## Ga5Al2P2As5 (space group Cm), neutral As vacancy (site 4 of 5), 42-atom cell
DFT (PBE) results
remark: doubtful
net μ_spin per cell: 0.333 μ_B
largest local magnetic moment (spin contribution): 0.042 μ_B

## iron disulfide (FeS2), (001) slab, roughly 8 angstroms thick
DFT (PBE) results
calculated energy band gap: 0.52 eV

## Si2GeO6 (space group C2)
DFT (PBE) results
lattice constant a: 8.807 angstrom
b-axis lattice constant: 5.005 angstrom
c-axis lattice parameter: 5.575 angstrom

## WMo3S4Se4 (space group P3m1), As atom occupying a S lattice site (site 2 of 4), dopant: As, 6.25%
PBE+D3(BJ) results
calculated widest gap in the density of states around EF: 0.209 eV
calculated electronic gap between occupied and empty levels: 0.000 eV

## Ge2SbAuTe5 (space group P3m1), Cd atom occupying a Sb lattice site, sublattice concentration 1/4
rev-vdW-DF2 results
lattice constant a: 4.233 angstrom
c-axis lattice parameter: 15.91 angstrom
mean distance between the dopant and its 6 nearest neighbours: 3.065 angstrom
ΔV/V (per-atom volumes): -0.621 %

## MgZn4S5 (100) surface (space group Imm2), film 3.8 angstroms in thickness
DFT (r2SCAN) results
ionization potential: 6.46 eV

## AlGaN2 (space group P3m1), (11-20) surface, 7.9 Å film
DFT (PBE) results
electron affinity χ: 3.66 eV

## CaTiO2Te (space group P3m1)
DFT (PBE) results
lattice constant a: 3.660 angstrom
c-axis lattice parameter: 7.222 angstrom
mass per unit volume: 4.905 g/cm3
mean NN distance: 2.219 angstrom
minimum atomic pair distance r_min: 1.906 angstrom

## TiSnO4 (space group I-4m2), (100) surface, 5.8 Å film
PBEsol+U results
electron affinity χ: 4.25 eV

## PbSi3C4 (space group P3m1)
DFT (PBEsol) results
remark: without LO-TO splitting
maximum zone-center phonon frequency (no LO-TO splitting): 902 cm-1

## Ti2OSSe (space group P-6m2)
rev-vdW-DF2 results
density of states within about 0.4 eV of the Fermi energy: 0.661 states/eV per atom

## Rb4PdPtC4 (010) surface (space group C2/m), film 8.0 angstroms in thickness
HSE06@PBE results
calculated energy band gap: 1.62 eV